crystal & system & theory & nearest-neighbour P–Ta distance, charge state -1 [angstrom] & displacement of P from the lattice site in charge state -1 [angstrom] \\
\hline
B-Ta2O5 & P_O, 8f Wyckoff site, 2 Ta neighbours, mean distance 1.92 Å & DFT (r2SCAN) & 2.24 & 0.79 \\